Computed values

Calculations on a polycrystalline fluorite CoSi2 interconnect line with a 1 nm nonconducting liner (trench twice as deep as wide, 295 K, diffuse walls, grain length a third of the conductor's width) with PBEsol + a Boltzmann-Landauer line model (remark: not checked against measurements; some of the line model's inputs missed their lab checks; the grain boundaries' resistance may not be converged; a grain boundary is taken without spin, though a magnetic state lies lower; the grain boundaries' resistance may depend on the cell) yield a resistance per unit length for a 12 nm wide trench of 3570 Ω/μm. Calculations on a polycrystalline fcc Au interconnect with a 1 nm non-conducting liner (trench twice as deep as wide, 295 K, diffuse walls, no grain boundaries) with r²SCAN + a Boltzmann-Landauer line model (remark: not checked against measurements; some of the line model's inputs missed their lab checks; the functionals differ widely on the bulk resistivity) yield a resistance per unit length for a 12 nm wide trench of 376 Ω/μm. With r²SCAN + a Boltzmann-Landauer line model, we obtain for a polycrystalline CsCl-type RhAl wire with 0.5 nm of insulating liner (trench twice as deep as wide, 295 K, diffuse walls, grains as long as the conductor is wide) (remark: not checked against measurements; some of the line model's inputs missed their lab checks; the grain boundaries' resistance may not be converged) a resistance per unit length for a 8 nm wide trench of 7580 Ω/μm, a resistance per unit length for a 10 nm wide trench of 3720 Ω/μm, a resistance per unit length for a 15 nm wide trench of 1060 Ω/μm, a resistance per unit length for a 20 nm wide trench of 448 Ω/μm and a resistance per unit length for a 50 nm wide trench of 32.2 Ω/μm. With PBEsol + a Boltzmann-Landauer line model, we obtain for a polycrystalline bcc W interconnect line with a 1 nm nonconducting liner (trench twice as deep as wide, 295 K, diffuse walls, grains as long as the conductor is wide) (remark: not checked against measurements; some of the line model's inputs missed their lab checks) a resistance per unit length for a 8 nm wide trench of 4150 Ω/μm, a resistance per unit length for a 10 nm wide trench of 1930 Ω/μm, a resistance per unit length for a 15 nm wide trench of 533 Ω/μm, a resistance per unit length for a 20 nm wide trench of 226 Ω/μm, a resistance per unit length for a 50 nm wide trench of 19.1 Ω/μm and a resistance per unit length for a 12 nm wide trench of 1070 Ω/μm.